DFT results

[a search for other structures (r²SCAN, from learned potentials' guesses)] LiBePO4 (R3, no. 146): height above the crystal of the lowest other structure that a search finds = 12 meV per atom